DFT results

When initially bare Ru(0001), after adsorbing 11.9 Br per nm² (0.76 nm² cell) is calculated with r2SCAN+rVV10 (remark: a rebuilt layer, which a real surface needn't reach), the mean net Bader charge before modification, lifted surface Ru atoms bonded to 5 added Br atoms is -0.06 e and the Bader charge after modification (mean), lifted surface Ru bonded to 5 added Br is 0.90 e.

When the gas-phase reaction HfCp(NMe2)3 + NH3 → HfCp(NH2)(NMe2)2 + HNMe2 is calculated with PBE0-D3(BJ) (remark: not checked against measurements; the barrier from the reactants' complex may be much higher), the ΔH^‡ at 298 K for one step, referenced to isolated reactants is 24.8 kJ/mol and the entropic term ΔS‡ of the one-step barrier at 298 K and 1 bar, measured from separated reactants is -175 J/(mol K).

We ran r2SCAN-D4//ωB97X-D3(BJ) on gaseous NbS⁺ (triplet, cation of: niobium monosulfide) (remark: the singlet is spin-contaminated, so the true gap is probably about twice this) and found that its ΔE(triplet → singlet) excluding zero-point energy is 0.15 eV.

When gaseous WCl5 is calculated with ωB97X-D3(BJ), the permanent dipole moment is 0.77 D.

We ran PBEsol on r2SCAN geometries on interstitial Y in amorphous Ru50Ta50 (relaxed from the largest voids, site-averaged) (remark: not checked against measurements; a learned potential made the glass) and found that its formation energy in the Y-rich limit (bulk Y reference) is 0.84 eV and its solution energy at the saddle point of the lowest-barrier hop, relative to bulk Y is 2.84 eV.

When H trapped at a vacancy of C in W2C (P-31m) (the lowest of the inequivalent C sites, H next to 6 W) is calculated with r2SCAN meta-GGA (remark: not checked against measurements), the interstitial H–vacancy binding energy without zero-point correction (positive = attractive) is 0.50 eV and the E_b of interstitial H to the vacancy (with ZPE, E_b > 0 for attraction) is 0.46 eV.

When the gas-phase ion-pair formation e⁻ + PF3 → PF2⁺ + F⁻ + e⁻ is calculated with B2GP-PLYP-D3(BJ)//ωB97X-D3(BJ) (remark: not checked against measurements), the thermochemical onset at 0 K is 11.05 eV.

We ran r2SCAN meta-GGA on vacancy-mediated migration of palladium in cubic titanium nitride (Fm-3m) (substitutional on the N site, paired with V_N) (remark: not checked against measurements) and found that its solute–vacancy binding enthalpy at 0 K (positive when the pair is bound) is 0.05 eV.

We ran ωB97M-V//ωB97X-D3(BJ) on formation of the O⁺ fragment ion from gaseous RhOCl2⁺ by neutral loss of RhCl2 (remark: not checked against measurements; a ground state's spin is unsure) and found that its 0 K dissociation energy is 6.27 eV.

When the gas-phase dissociative ionization e⁻ + AsH(iPr) → AsH + iPr⁺ + 2 e⁻ is calculated with B2GP-PLYP-D3(BJ)//ωB97X-D3(BJ) (remark: not checked against measurements), the thermochemical onset at 0 K is 9.60 eV.

We ran ωB97M-V//ωB97X-D3(BJ) on SeH(SH)⁺ → SeH⁺ + SH (gas phase) (remark: not checked against measurements) and found that its 0 K dissociation energy is 3.33 eV.

When the reaction Ru(tmm)(CO)3 → C7H5O3Ru* + H* (by C-H scission; Ru(tmm)(CO)3 = tricarbonyl(trimethylenemethane)ruthenium) at a full inhibitor layer of acetic acid (bound by AcOH → C2H3O2* + ½ H2; 7.4 per nm²), less one molecule per cell, on bare tungsten(110) (at a gas pressure of 10 Pa, in a 1.48 nm² simulation cell) is calculated with transition-state theory on rev-vdW-DF2//r2SCAN+rVV10 (remark: not checked against measurements; a lower path may exist; with estimated vibrations), the decadic logarithm of the rate coefficient in s⁻¹ for reaction out of the adsorbed state at 250 °C is -17.6.

When a random atom in amorphous mixed oxide of indium, gallium and zinc in the atomic proportions 5:1:6 (pristine) is calculated with LAK ΔSCF on r2SCAN geometries (remark: not checked against measurements; a learned potential made the glass), the mean O 1s binding energy of 32 sites minus that of all O atoms in the defect-free film is -0.04 eV, the O 1s core-level shift (CLS) from the mean O 1s BE of the defect-free film, minimum across 32 sites is -0.74 eV, the highest O 1s core-level shift among 32 sites, relative to the mean O 1s binding energy of the defect-free film is 0.94 eV, the 1-standard-deviation spread of the O 1s XPS chemical shift over 32 sites is 0.34 eV, the mean core-level binding-energy shift ΔE_B of O 1s (5 sites bonded to 2 In and 2 Zn, zero at the O average of the defect-free film) is -0.07 eV and the mean core-level binding-energy shift ΔE_B of O 1s (5 sites bonded to 3 In and 1 Zn, zero at the O average of the defect-free film) is -0.15 eV.

We ran r2SCAN meta-GGA on an O atom (bonded to 1 In, 1 Ga and 1 Zn; 3.91 Å from the defect) at interstitial H (charge +1; as a hydroxyl; nearest metals Ga at 2.5 Å, In at 2.7 Å, Zn at 3.0 Å, In at 3.2 Å and Ga at 3.6 Å) in amorphous InGaZnO4 (cooled at 270 K/ps) (remark: such values missed their lab check; a learned potential made the glass) and found that its ¹⁷O quadrupolar coupling constant C_Q is 4.51 MHz and its η (EFG) is 0.10.

When cubic InAuLi2 (F-43m) (r2SCAN-relaxed structure) is calculated with LAK + Boltzmann transport with a constant mean free path (remark: not checked against measurements), the orbital contribution to the transverse MR ratio (3-axis avg., B·λ = 100 T·nm) is 0.42 %, the orbital contribution to the transverse MR ratio (3-axis avg., B·λ = 1000 T·nm) is 17 %, the orbital Δρ_∥/ρ_0 averaged over three axes at Bℓ = 100 T·nm is 0.32 % and the orbital Δρ_∥/ρ_0 averaged over three axes at Bℓ = 1000 T·nm is 9.6 %.

We ran B2GP-PLYP-D3(BJ)//ωB97X-D3(BJ) on the gas-phase dissociative ionization e⁻ + GeHFCl2 → GeFCl2⁺ + H + 2 e⁻ (remark: not checked against measurements) and found that its thermochemical onset at 0 K is 12.21 eV.

We ran LDA on r2SCAN+rVV10 geometries on a free-standing (011) film of 5 cation layers cut from polar orthorhombic (Pmn21) HfO2 (indexed on a 3.4 × 5.1 × 3.8 Å cell, bare, faces named by its polarization as cut) (remark: not checked against measurements) and found that its energy of the parent bulk crystal relative to the bulk monoclinic (P21/c) phase is 101.0 meV per cation.

We ran DFT (PBEsol) on polar orthorhombic (Pca21) ZrO2 with Ca on 3.12% of the cation sites and compensating vacancies on 1.56% of the O sites (epitaxial constraint: polar phase (111), biaxial strain +2%, orientation of lowest energy for this phase, 1 SQS, Zr31CaO63) (remark: not checked against measurements) and found that its shortest pseudocubic lattice parameter is 5.097 Å, its pseudocubic lattice parameter b_pc, with a_pc ≤ b_pc ≤ c_pc is 5.119 Å and its max(a_pc, b_pc, c_pc) is 5.302 Å.

When a Cl atom (no bond to the surface; accepting an H bond from N, accepting 2 H bonds from O) of reacted SiCl4 (split into Cl3Si (on O) and Cl (with no bond to the surface)) on AlN(10-10) slab with each top Al terminated by a single OH and each top N by a single H (surface coverage 1.08 nm⁻²) is calculated with PBEsol ΔSCF on r2SCAN+rVV10 geometries (remark: its lab check passed, but had no case like this; the surface is metastable, as it has a lower form; other products may be lower), the E_B(Cl 2p3/2) (adsorbate-free surface E_vac = 0, calibrated to one experimental line) is 202.33 eV.

We ran r2SCAN on r2SCAN+rVV10 geometries on a substrate-free Hf0.5Zr0.5O2 film with a thickness of 7 cation layers, cut parallel to the (001) plane of the polar Pca21 crystal (polarization axis c, Hf/Zr/Hf/Zr plane sequence, bare slab, positive and negative faces refer to the as-cut polarization) (remark: not checked against measurements) and found that its energy of the parent bulk crystal relative to the bulk monoclinic (P21/c) phase is 55.3 meV per cation.

When Ge substituting for Al at the 180° domain wall on (10-10) in wurtzite AlN (IDB* zigzag wall, q = +1, 185 Å² of wall per defect) is calculated with HSE06 on r2SCAN+rVV10 geometries (remark: not checked against measurements; uncorrected for its images' field, which can attract the wall), the defect–domain-wall binding energy (positive = attractive) is 0.020 eV and the absolute energy difference between the two domains is 0.000 eV.

We ran HSE06 hybrid DFT on a vacancy of As next to a vacancy of Ga in zinc-blende GaAs (F-43m) (charge +1, spin 1/2, about Cs symmetry, nucleus: Ga with 4 As at 2.45 to 2.47 Å, 2.45 Å from the atom with the most spin) (remark: sensitive to the k-mesh) and found that its spin density integrated over the atom's Voronoi cell is 0.009 electrons, its l = 0 projected spin population in the atom's PAW sphere is -0.003 electrons and its atomic d spin population ρ_d (PAW sphere) is 0.008 electrons.

When dissociative ionization of gas-phase ScCl2(NCO) by electron impact to give ScCl(NCO)⁺ + Cl + 2e⁻ is calculated with B2GP-PLYP-D3(BJ)//ωB97X-D3(BJ) (remark: not checked against measurements), the thermochemical onset at 0 K is 12.15 eV.

When wurtzite AlN with Mg on 8.33% of the cation sites and Ti on 8.33% of the cation sites ((0001) film at -1% biaxial strain, one quasi-random Al40Mg4Ti4N48 cell, single domain) is calculated with r2SCAN+rVV10, the frozen-ion piezoelectric stress coefficient e33 is -0.53 C m⁻², the internal-strain contribution to the piezoelectric constant e33 is 2.13 C m⁻² and the frozen-ion elastic constant C33 is 454 GPa.